diamond cubic Si (space group Fd-3m), Te on Si's site next to a vacancy of Si, charge +1, spin 1/2, about Cs symmetry, nucleus: Si with 4 Si at 2.36 Å, 3.81 Å from the atom with the most spin by DD-PBE0 on HSE06 geometries -> spin density integrated over the atom's Voronoi cell 0.036 electrons